Simulation summary

* Ge2 Pd2 Sc1 Ta1 (space group R3m, No. 160): PET-OMat-S (machine-learned potential) lowest optical phonon at the zone centre (negative if imaginary) 73.44 cm⁻¹
* Mo3 Si2 Zr3 (space group R32, No. 155): PET-OMAD-S (machine-learned potential) lowest optical phonon at the zone centre (negative if imaginary) 110.8 cm⁻¹
* Pb3 S2 Se1 (space group P-3m1, No. 164), ε_[0001] = +0.75%, uniaxial: PBEsol lowest optical phonon at the zone centre (negative if imaginary) 46.11 cm⁻¹
* CaF2-type CoSi2, under biaxial strain of +0.8% in the (001) plane: PET-MAD-S 1.6 (machine-learned potential) lowest optical phonon at the zone centre (negative if imaginary) 294.1 cm⁻¹